DFT results

According to r²SCAN, from the Fermi surface, Mo<sub>2</sub>CuAl<sub>5</sub> in P4/mmm has a direction-averaged plasma frequency of 1.96 eV.
At the r²SCAN, from the Fermi surface level, ScFe6Al6 in Immm shows a direction-averaged plasma frequency of 3.37 eV.
According to r²SCAN, from the Fermi surface, LaRh<sub>6</sub>GaGe<sub>3</sub> in P-6m2 has a direction-averaged plasma frequency of 2.96 eV.
At the r²SCAN, from the Fermi surface level, Ni<sub>3</sub>Si<sub>2</sub> in Cmcm shows a direction-averaged plasma frequency of 2.23 eV.
According to r²SCAN, from the Fermi surface, Fe<sub>2</sub>Al<sub>3</sub> in I4/mmm has a direction-averaged plasma frequency of 2.97 eV.
According to r²SCAN, from the Fermi surface, TaNiGe in Pnma has a direction-averaged plasma frequency of 2.89 eV.
According to r²SCAN, from the Fermi surface, YCu<sub>6</sub>Al<sub>6</sub> in Immm has a direction-averaged plasma frequency of 5.39 eV.
At the r²SCAN, from the Fermi surface level, Zr<sub>6</sub>Cu<sub>16</sub>Al<sub>7</sub> in Fm-3m shows a direction-averaged plasma frequency of 2.07 eV.
According to r²SCAN, from the Fermi surface, USc<sub>2</sub>Ni<sub>9</sub> in R-3m has a direction-averaged plasma frequency of 2.34 eV.
According to r²SCAN, from the Fermi surface, Ag<sub>5</sub>Al<sub>4</sub> in Cmcm has a direction-averaged plasma frequency of 4.63 eV.
According to r²SCAN, from the Fermi surface, Ir4Zn3Si in Im-3m has a direction-averaged plasma frequency of 6.02 eV.
According to r²SCAN, from the Fermi surface, Fe<sub>4</sub>Co<sub>5</sub> in I4/mmm has a direction-averaged plasma frequency of 6.80 eV.